{"compound": "K2NaScF6", "system": "(100)-oriented slab, about 12 Å thick, with Br for the outermost F", "method": "DFT (PBEsol)", "mean nearest-neighbour (NN) spacing [Å]": 2.209, "z_max − z_min of the atomic positions [Å]": 12.83, "substituent–host nearest-neighbor distance in the film [Å]": 2.522}
{"compound": "Cs2AuMnBr6", "space_group": "I4/mmm", "system": "(100) surface, 7.7 Å film", "method": "HSE06 hybrid DFT", "mean nearest-neighbour (NN) spacing [Å]": 2.689, "film thickness measured between the outermost atomic centers [Å]": 7.400, "shortest interatomic distance [Å]": 2.409}
{"compound": "monoclinic PbCdSn2Te4", "space_group": "C2/m, No. 12", "system": "(010)-oriented surface, 6.6 Å film", "method": "r2SCAN meta-GGA", "mean nearest-neighbour (NN) spacing [Å]": 2.892, "film thickness measured between the outermost atomic centers [Å]": 4.578, "shortest interatomic distance [Å]": 2.707}
{"compound": "triclinic RuP3", "space_group": "P-1, No. 2", "system": "(001)-oriented surface, 18.1 Å film", "method": "r2SCAN meta-GGA", "mean nearest-neighbour (NN) spacing [Å]": 2.221, "film thickness measured between the outermost atomic centers [Å]": 17.68, "shortest interatomic distance [Å]": 2.149}
{"compound": "monoclinic La5Ir2Zn5", "space_group": "C2/m, No. 12", "system": "(100)-oriented surface, 11.5 Å film", "method": "r2SCAN meta-GGA", "mean nearest-neighbour (NN) spacing [Å]": 2.693, "film thickness measured between the outermost atomic centers [Å]": 10.77, "shortest interatomic distance [Å]": 2.482}
{"compound": "GdLa2O3", "system": "(10-10)-oriented slab, about 9 Å thick (on the ordered crystal's own axes), with Y for the outermost La", "method": "DFT (PBEsol)", "mean nearest-neighbour (NN) spacing [Å]": 2.313, "z_max − z_min of the atomic positions [Å]": 7.522, "substituent–host nearest-neighbor distance in the film [Å]": 2.272}
{"compound": "YbTaO4", "space_group": "P2/c", "system": "(010) surface, 16.0 Å film", "method": "r2SCAN meta-GGA", "mean nearest-neighbour (NN) spacing [Å]": 1.956, "film thickness measured between the outermost atomic centers [Å]": 15.38, "shortest interatomic distance [Å]": 1.845}
{"compound": "tetragonal TbNi2Si2", "space_group": "I4/mmm, No. 139", "system": "(100)-oriented surface, 5.9 Å film", "method": "DFT (PBEsol)", "mean nearest-neighbour (NN) spacing [Å]": 2.367, "film thickness measured between the outermost atomic centers [Å]": 4.116, "shortest interatomic distance [Å]": 2.186}
{"compound": "trigonal Zn2Al3", "space_group": "P-3m1, No. 164", "system": "(10-10)-oriented surface, 9.7 Å film", "method": "r2SCAN meta-GGA", "mean nearest-neighbour (NN) spacing [Å]": 2.717, "film thickness measured between the outermost atomic centers [Å]": 8.689, "shortest interatomic distance [Å]": 2.674}
{"compound": "Cu2Sb-type manganese aluminum germanide", "space_group": "P4/nmm, No. 129", "system": "(100)-oriented surface, 9.6 Å film", "method": "DFT (PBEsol)", "mean nearest-neighbour (NN) spacing [Å]": 2.473, "film thickness measured between the outermost atomic centers [Å]": 7.986, "shortest interatomic distance [Å]": 2.431}
{"compound": "rhombohedral Co3Zn2Ge2", "space_group": "R-3m, No. 166", "system": "(0001)-oriented surface, 12.9 Å film", "method": "r2SCAN meta-GGA", "mean nearest-neighbour (NN) spacing [Å]": 2.388, "film thickness measured between the outermost atomic centers [Å]": 11.29, "shortest interatomic distance [Å]": 2.294}
{"compound": "tetragonal Sc3PdO", "space_group": "I4/mcm, No. 140", "system": "(100)-oriented surface, 12.1 Å film", "method": "r2SCAN meta-GGA", "mean nearest-neighbour (NN) spacing [Å]": 2.296, "film thickness measured between the outermost atomic centers [Å]": 11.22, "shortest interatomic distance [Å]": 2.155}
{"compound": "Mg2BN2Br", "system": "(010)-oriented slab, about 10 Å thick, with P for the outermost B", "method": "DFT (PBEsol)", "mean nearest-neighbour (NN) spacing [Å]": 1.820, "z_max − z_min of the atomic positions [Å]": 9.628, "substituent–host nearest-neighbor distance in the film [Å]": 1.601}
{"compound": "α-tin selenide", "system": "ultrathin sheet, 2 layers", "method": "r2SCAN+rVV10", "mean nearest-neighbour (NN) spacing [Å]": 2.723, "z_max − z_min of the atomic positions [Å]": 8.739, "average spacing between neighboring layers [Å]": 5.774}
{"compound": "tetragonal FeNi5Ga2", "space_group": "I4/mmm, No. 139", "system": "(100)-oriented surface, 7.3 Å film", "method": "DFT (PBEsol)", "mean nearest-neighbour (NN) spacing [Å]": 2.382, "film thickness measured between the outermost atomic centers [Å]": 6.157, "shortest interatomic distance [Å]": 2.339}
{"compound": "tetragonal MgAgCu2", "space_group": "I-4m2, No. 119", "system": "(100)-oriented surface, 9.6 Å film", "method": "r2SCAN meta-GGA", "mean nearest-neighbour (NN) spacing [Å]": 2.653, "film thickness measured between the outermost atomic centers [Å]": 8.021, "shortest interatomic distance [Å]": 2.579}
{"compound": "tetragonal In5N2P2Sb", "space_group": "I-4m2, No. 119", "system": "(100)-oriented surface, 5.9 Å film", "method": "DFT (PBEsol)", "mean nearest-neighbour (NN) spacing [Å]": 2.334, "film thickness measured between the outermost atomic centers [Å]": 5.194, "shortest interatomic distance [Å]": 2.140}
{"compound": "rhombohedral manganese(II) nitride", "space_group": "R-3c, No. 167", "system": "(0001)-oriented surface, 6.8 Å film", "method": "r2SCAN meta-GGA", "mean nearest-neighbour (NN) spacing [Å]": 1.893, "film thickness measured between the outermost atomic centers [Å]": 6.152, "shortest interatomic distance [Å]": 1.814}
{"compound": "orthorhombic PdNiTe", "space_group": "Pnma, No. 62", "system": "(010)-oriented surface, 7.5 Å film", "method": "r2SCAN meta-GGA", "mean nearest-neighbour (NN) spacing [Å]": 2.517, "film thickness measured between the outermost atomic centers [Å]": 6.416, "shortest interatomic distance [Å]": 2.451}
{"compound": "cubic MgZrPd2", "space_group": "Fm-3m, No. 225", "system": "(110)-oriented surface, 6.9 Å film", "method": "r2SCAN meta-GGA", "mean nearest-neighbour (NN) spacing [Å]": 2.734, "film thickness measured between the outermost atomic centers [Å]": 4.902, "shortest interatomic distance [Å]": 2.678}
{"compound": "tetragonal V2MoPd", "space_group": "P4/mmm, No. 123", "system": "(110)-oriented surface, 4.3 Å film", "method": "r2SCAN meta-GGA", "mean nearest-neighbour (NN) spacing [Å]": 2.424, "film thickness measured between the outermost atomic centers [Å]": 2.107, "shortest interatomic distance [Å]": 2.379}
{"compound": "MgZr2Pt", "system": "(110) film, about 12 Å thick, with In for the outermost Mg", "method": "DFT (PBEsol)", "mean nearest-neighbour (NN) spacing [Å]": 2.824, "z_max − z_min of the atomic positions [Å]": 9.585, "substituent–host nearest-neighbor distance in the film [Å]": 2.867}
{"compound": "Ba2N2F", "space_group": "C2/c", "system": "(010) surface, 4.1 Å film", "method": "r2SCAN meta-GGA", "mean nearest-neighbour (NN) spacing [Å]": 2.051, "film thickness measured between the outermost atomic centers [Å]": 2.792, "shortest interatomic distance [Å]": 1.295}
{"compound": "Zr3In", "space_group": "P63/mmc", "system": "(0001) surface, 10.3 Å film", "method": "r2SCAN meta-GGA", "mean nearest-neighbour (NN) spacing [Å]": 3.082, "film thickness measured between the outermost atomic centers [Å]": 7.936, "shortest interatomic distance [Å]": 3.057}
{"compound": "Ag4Cu", "space_group": "P4/mmm", "system": "(110) surface, 8.0 Å film", "method": "r2SCAN meta-GGA", "mean nearest-neighbour (NN) spacing [Å]": 2.737, "film thickness measured between the outermost atomic centers [Å]": 6.149, "shortest interatomic distance [Å]": 2.572}
{"compound": "Sc4TiO4Se4", "space_group": "C2/m", "system": "(110) surface, 10.1 Å film", "method": "r2SCAN meta-GGA", "mean nearest-neighbour (NN) spacing [Å]": 2.163, "film thickness measured between the outermost atomic centers [Å]": 11.37, "shortest interatomic distance [Å]": 1.831}
{"compound": "LaPtAuAl2", "system": "(100)-oriented slab, about 9 Å thick (on the ordered crystal's own axes), with Mg for the outermost Al", "method": "DFT (PBEsol)", "mean nearest-neighbour (NN) spacing [Å]": 2.636, "z_max − z_min of the atomic positions [Å]": 7.586, "substituent–host nearest-neighbor distance in the film [Å]": 2.666}
{"compound": "trigonal YScCu2O4", "space_group": "P-3m1, No. 164", "system": "(11-20)-oriented surface, 8.4 Å film", "method": "HSE06 hybrid DFT", "mean nearest-neighbour (NN) spacing [Å]": 1.894, "film thickness measured between the outermost atomic centers [Å]": 6.830, "shortest interatomic distance [Å]": 1.810}
{"compound": "NiAl2", "system": "(100)-oriented slab, about 8 Å thick ({100} on the underlying tetragonal axes), with In for the outermost Al", "method": "DFT (PBEsol)", "mean nearest-neighbour (NN) spacing [Å]": 2.504, "z_max − z_min of the atomic positions [Å]": 7.156, "substituent–host nearest-neighbor distance in the film [Å]": 2.685}
{"compound": "NaMgSb", "space_group": "P4/nmm", "system": "(101) surface, 11.8 Å film", "method": "r2SCAN meta-GGA", "mean nearest-neighbour (NN) spacing [Å]": 2.937, "film thickness measured between the outermost atomic centers [Å]": 11.72, "shortest interatomic distance [Å]": 2.735}
{"compound": "Ag7Cu", "space_group": "P4/mmm", "system": "(110) surface, 6.1 Å film", "method": "r2SCAN meta-GGA", "mean nearest-neighbour (NN) spacing [Å]": 2.764, "film thickness measured between the outermost atomic centers [Å]": 4.082, "shortest interatomic distance [Å]": 2.568}
{"compound": "Ga2PAs", "system": "(110)-oriented slab, about 10 Å thick, with N for the outermost As", "method": "DFT (PBEsol)", "mean nearest-neighbour (NN) spacing [Å]": 2.253, "z_max − z_min of the atomic positions [Å]": 8.727, "substituent–host nearest-neighbor distance in the film [Å]": 1.886}